According to DFT-r2SCAN, B20 MnSi in P213 has an imaginary part of the interband dielectric function averaged over 800–2500 nm of 31.0, an average C_abs/V of a small sphere in water (λ = 700–1350 nm) of 5.5 μm² per μm³ and an average C_abs/V of a small sphere in water (λ = 400–700 nm) of 12.9 μm² per μm³.
At the DFT-r2SCAN level, Hg2Cd in I4/mmm shows an imaginary part of the interband dielectric function averaged over 800–2500 nm of 37.7, an average C_abs/V of a small sphere in water (λ = 700–1350 nm) of 2.9 μm² per μm³ and an average C_abs/V of a small sphere in water (λ = 400–700 nm) of 13.3 μm² per μm³.
According to DFT-r2SCAN, Ta5Mo4Fe in #123 has an imaginary part of the interband dielectric function averaged over 800–2500 nm of 46.4, an average C_abs/V of a small sphere in water (λ = 700–1350 nm) of 4.305 μm² per μm³ and an average C_abs/V of a small sphere in water (λ = 400–700 nm) of 12.7 μm² per μm³.
At the DFT-r2SCAN level, CaRh6As4 in P-6m2 shows an imaginary part of the interband dielectric function averaged over 800–2500 nm of 26.3, an average C_abs/V of a small sphere in water (λ = 700–1350 nm) of 4.9 μm² per μm³ and an average C_abs/V of a small sphere in water (λ = 400–700 nm) of 13.0 μm² per μm³.
According to DFT-r2SCAN, Sr3GaGe3 in #12 has an imaginary part of the interband dielectric function averaged over 800–2500 nm of 18.1, an average C_abs/V of a small sphere in water (λ = 700–1350 nm) of 5.7 μm² per μm³ and an average C_abs/V of a small sphere in water (λ = 400–700 nm) of 12.3 μm² per μm³.
At the DFT-r2SCAN level, Ti4SiC2 in #63 shows an imaginary part of the interband dielectric function averaged over 800–2500 nm of 27.7, an average C_abs/V of a small sphere in water (λ = 700–1350 nm) of 6.4 μm² per μm³ and an average C_abs/V of a small sphere in water (λ = 400–700 nm) of 11.7 μm² per μm³.
According to DFT-r2SCAN, Ti8Al4CN3 in P-3m1 has an imaginary part of the interband dielectric function averaged over 800–2500 nm of 27.1, an average C_abs/V of a small sphere in water (λ = 700–1350 nm) of 6.3 μm² per μm³ and an average C_abs/V of a small sphere in water (λ = 400–700 nm) of 13.5 μm² per μm³.
At the DFT-r2SCAN level, ScHfSn in #129 shows an imaginary part of the interband dielectric function averaged over 800–2500 nm of 23.9, an average C_abs/V of a small sphere in water (λ = 700–1350 nm) of 5.2 μm² per μm³ and an average C_abs/V of a small sphere in water (λ = 400–700 nm) of 17.4 μm² per μm³.